First-principles data

* α-quartz SiO2, defect pair of Sn substituting for Si and P substituting for Si, total magnetic moment 0 μB for q = +1 and 1 μB for q = 0: HISS (remark: such values missed their lab check) Eem for electron capture at q = +1 (vertical, if radiative) 1.27 eV, vertical absorption energy for exciting an electron from the defect at charge 0 to the conduction band 5.55 eV, vertical emission energy for radiative hole capture at charge state 0 3.42 eV, vertical optical ionization energy, hole to the valence band, initial charge state +1 7.70 eV
* H_i in the interfacial region of HfSiO4 on Si(001), 4.1 Å into the amorphous HfSiO4 from interface 2, the lower (001) face of Si against HfSiO4, bonded to 1 O at charge +1, bonded to 1 Hf + 1 Si at charge -1: TASK (remark: one site in one model; includes a wider rearrangement of the stack; the same calculation in HSE06 missed its lab check) (+1/-1) charge transition level above the Si VBM 0.69 eV
* theta-Al2O3 [C2/m], F on O's site next to Hf on Al's site, charge -1, spin 1/2, on the O site with 3 Al at a mean 1.83 Å and the Al site with 6 O at a mean 1.93 Å, about C1 symmetry, nucleus: Al with 5 O at 1.85 to 2.03 Å, 2.86 Å from the atom with the most spin: HSE06 quadrupole coupling constant CQ(²⁷Al) -4.35 MHz, EFG asymmetry parameter η 0.31, net unpaired spin inside the atomic Voronoi polyhedron 0.150 electrons, s-orbital spin population in the atom's PAW sphere 0.027 electrons, p-orbital spin population in the atom's PAW sphere 0.032 electrons, Nd↑ − Nd↓ in the atom's PAW sphere 0.009 electrons
* Ta adatom on Mo(100): transition-state theory on RPBE with PBEsol's prefactor (remark: the same calculation in r2SCAN+rVV10 missed its lab check on barriers) site-to-site jump frequency per path along the easiest direction at 25 °C 2.7e-10 s⁻¹, site-to-site jump frequency per path along the easiest direction at 100 °C 7.1e-06 s⁻¹, site-to-site jump frequency per path along the easiest direction at 250 °C 0.78 s⁻¹, site-to-site jump frequency per path along the easiest direction at 400 °C 490 s⁻¹